DFT results

compound & symmetry & case & measured & method & remark & result \\
\hline
ZrRuSi(11-21) slab & P-62m & RuSi termination above Zr and, on the other side, 2 Si termination above 2 Zr & - & r²SCAN & - & average surface energy 2.08 J/m2; mean direction-averaged surface stress (tensile positive) 1.5 N/m \\
rock-salt TiC & Fm-3m & (110) surface, ending in half a plane of TiC over TiC & work function = 3.7 eV ((110) face) & r²SCAN & - & E$_{vac}$ − E$_F$ 4.18 eV \\
Rb$_3$Mg$_2$Br$_7$ & Cmmm & - & - & r2SCAN+rVV10 & - & computed direct band gap 4.31 eV \\
Ag$_2$HfF$_6$ & P-62m & $\mathrm{S_{F}}$ center, site 3g at 0.66 0 0.5 & - & r2SCAN with HSE06 band edges & further charges may be stable & number of unpaired electrons in the +1 charge state 2; number of unpaired electrons in the 0 charge state 1; number of unpaired electrons in the -1 charge state 0.00 \\